Simulation summary

## Ta7Si [Pm-3]
DFT-r2SCAN results
magnetic moment per atom: 0.00 μB/atom

## ZrTi2Nb [Fm-3m]
DFT-r2SCAN results
magnetic moment per atom: 0.00 μB/atom

## ordered Ta0.5Nb0.5Os4 [P4/m]
DFT-r2SCAN results
magnetic moment per atom: 0.00 μB/atom

## wolframite-type ZnWO4
B3LYP results
magnetic moment per atom: 0.00 μB/atom

## BiGaO3 [R3c]
DFT-r2SCAN results
magnetic moment per atom: 0.00 μB/atom

## Cu3ZrO5 [P21/c]
DFT-r2SCAN results
magnetic moment per atom: 0.00 μB/atom

## Pd2SnRuTe6 [P2_1/c]
r²SCAN+rVV10 results
magnetic moment per atom: 0.00 μB/atom

## BeGeN2 [Pmc21]
DFT-r2SCAN results
magnetic moment per atom: 0.00 μB/atom